{"formula": "CuSeO3", "sg": "P21/m", "xc": "PBEsol", "mean distance from the Cu site to its first shell of neighbours [Å]": 2.111}
{"formula": "Cu₃PTe₂S₂", "sg": "Pc", "xc": "PBEsol", "mean distance from the Cu site to its first shell of neighbours [Å]": 2.495}